Computed values

DFT-PBEsol gives orthorhombic Ge3SeTe2 (space group Immm) a G_Hill of 44.92 GPa, an isotropic Young's modulus in the Voigt–Reuss–Hill (VRH) scheme of 107.4 GPa, a Poisson's ratio from the Hill-averaged bulk and shear moduli of 0.195, a speed of sound (longitudinal, polycrystalline) of 4.343 km s⁻¹, a polycrystalline transverse sound velocity of 2.673 km s⁻¹ and a θD from the mean sound velocity of 303.1 K.

DFT-PBEsol predicts that trigonal HfMo2O8 (space group P-3m1) ((0001) biaxial strain, ε∥ = -3.6%, ε⊥ = 0) has a calculated electronic band gap of 3.3 eV.

DFT-r2SCAN gives orthorhombic Hf2ZrN (space group Cmmm) a cell volume per atom of 18 Å^3/atom.

SOGGA predicts that RaBaSe2 (space group R-3m) has an elastic tensor component C13 of 30.21 GPa, an elastic tensor component C33 of 58.28 GPa, an elastic tensor component C44 of 31.07 GPa, a Poisson's ratio from the Hill-averaged bulk and shear moduli of 0.270, a speed of sound (longitudinal, polycrystalline) of 3.378 km s⁻¹ and a polycrystalline transverse sound velocity of 1.896 km s⁻¹.

DFT-PBEsol gives orthorhombic Sc2SiO5 (space group Cmc21) a directional harmonic mean hole mass ⟨1/mh*⟩⁻¹ of 1.862 mₑ, a G_Hill of 73.72 GPa, an isotropic Young's modulus in the Voigt–Reuss–Hill (VRH) scheme of 187.6 GPa, a Poisson's ratio from the Hill-averaged bulk and shear moduli of 0.273 and a speed of sound (longitudinal, polycrystalline) of 8.078 km s⁻¹.

PET-OMat-S (machine-learned potential) predicts that monoclinic NaAgGe2H6 (space group Pm) has a lowest optical phonon frequency at Γ (imaginary shown as negative) of 20.49 cm-1.

DFT-r2SCAN predicts that cubic TiMnRhSi (space group F-43m) has a calculated minimum direct energy gap of 0.804 eV.

DFT-HSE06 gives tetragonal ordered SrCdSi0.5Ge0.5 (space group P4mm) a cell volume per atom of 26 Å^3/atom.

DFT-HSE06 predicts that AgAl7 (space group Cmmm) has a calculated electronic band gap of 0.0 eV.

DFT-HSE06 predicts that monoclinic MgCd2PClI2 (space group Pm) has a formation energy of -0.8 eV atom⁻¹.

DFT-r2SCAN predicts that NiAuIn (space group Imma) (+1% uniaxial strain along [010]) has a cell volume per atom of 18 Å^3/atom.

rVV10 gives monoclinic AgBO2 (space group C2/c) a conduction-band effective mass of 0.66 mₑ.

WC predicts that monoclinic LaHTeSe (space group Pm) has a cell volume per atom of 26 Å^3/atom.

DFT-PBEsol gives tetragonal ordered In0.2Ga0.4Al0.4Sb (space group I-4m2) a bulk modulus of 50 GPa.

DFT-HSE06 predicts that GaBP2 (space group Pmc21) has a calculated minimum direct energy gap of 1.306 eV.

DFT-HSE06 predicts that hexagonal Zr3VC2N2 (space group P-6m2) has a calculated electronic band gap of 0.0 eV.

BLYP predicts that tetragonal MoAl (space group P4/nmm) has a cell volume per atom of 16 Å^3/atom.

r2SCAN-L predicts that tetragonal ZrVAg (space group P4/nmm) has a formation energy of 0.0 eV atom⁻¹.

MS2 predicts that tetragonal Y2CuGa (space group P4/mmm) has an average DOS within approximately ±0.2 eV of the Fermi level of 0.675 states/eV per atom and an average band velocity magnitude at EF of 3.661 10⁵ m/s.

DFT-HSE06 gives hexagonal YCu2Al3 (space group P6/mmm) an elastic tensor component C33 of 207.3 GPa, an elastic tensor component C44 of 85.42 GPa, a Poisson's ratio from the Hill-averaged bulk and shear moduli of 0.199, a speed of sound (longitudinal, polycrystalline) of 6.401 km s⁻¹, a polycrystalline transverse sound velocity of 3.925 km s⁻¹ and a θD from the mean sound velocity of 505.1 K.

MACE-MPA-0 (machine-learned potential) predicts that TaNbCSe2 (space group C2/m) (remark: doubtful: it includes the strain energy of another functional's geometry) has a formation energy of -0.8 eV atom⁻¹.

PET-OMAD-S (machine-learned potential) gives rhombohedral LaAuGa2 (space group R-3m) a cell volume per atom of 21 Å^3/atom.

SCAN gives MgScCu2 (space group P4/mmm) an average DOS within approximately ±0.2 eV of the Fermi level of 0.504 states/eV per atom and an average band velocity magnitude at EF of 6.326 10⁵ m/s.

DFT-PBEsol gives trigonal BeCd2Te3 (space group P3m1) (-2.4% (0001) biaxial strain) (remark: without LO-TO splitting) a highest Γ-point phonon frequency of 475 cm-1.

DFT-r2SCAN gives tetragonal YGaV2O8 (space group I-4) (remark: doubtful) a conduction-band effective mass of 3.63 mₑ.

DFT-PBEsol predicts that orthorhombic Ti3MoRu2 (space group Cmmm) has an intrinsic resistivity at 300 K of 14 uOhm cm.

PET-OMat-S (machine-learned potential) gives trigonal Ti2RhAl3 (space group P3m1) an elastic tensor component C44 of 18.74 GPa, a Poisson's ratio from the Hill-averaged bulk and shear moduli of 0.423, a speed of sound (longitudinal, polycrystalline) of 5.295 km s⁻¹, a polycrystalline transverse sound velocity of 1.929 km s⁻¹ and a θD from the mean sound velocity of 258.2 K.

DFT-r2SCAN predicts that beta-CdP2 (space group P43212) has a formation energy of -0.2 eV atom⁻¹.

DFT-r2SCAN gives rhombohedral CuAlHf2O6 (space group R3) (at a pressure of 8 GPa) a cell volume per atom of 11 Å^3/atom.

DFT-PBEsol predicts that tetragonal WPtNi2 (space group I-4m2) has an average DOS within approximately ±0.2 eV of the Fermi level of 0.660 states/eV per atom, an average band velocity magnitude at EF of 3.136 10⁵ m/s, a G_Hill of 114.1 GPa, an isotropic Young's modulus in the Voigt–Reuss–Hill (VRH) scheme of 302.9 GPa, an elastic tensor component C11 of 370.2 GPa and an elastic tensor component C12 of 266.6 GPa.

DFT-r2SCAN predicts that B4 MgSe (-1.2% (10-10) biaxial strain) has a cell volume per atom of 26 Å^3/atom.

AM05 gives Zr2AgAl (space group P4/mmm) (+1.5% uniaxial strain along [110]) (remark: doubtful: the average over energy may be far from the value at the Fermi level itself, and can even change the other way) an average DOS within approximately ±0.2 eV of the Fermi level of 0.794 states/eV per atom.